First-principles data

## oxygen vacancy with incorporated sulfur near the interface between amorphous HfO2 and the amorphous In2O3 beneath it, 0.0 Å into the amorphous HfO2 from interface 1
HSE06 results
remark: one site in one model; a lower state of another sort isn't counted; a lower structure may be missing; the defect moves or rebonds away from this site; includes a wider rearrangement of the stack; an unsure charge correction; its depth differs with its charge; not checked against measurements
Eb(S) at EF = EV of a-In2O3 (vs. free S atom, Eb > 0 means bound): 9.36 eV
S binding energy with EF at midgap of a-In2O3 (free-atom reference, positive = bound): 5.29 eV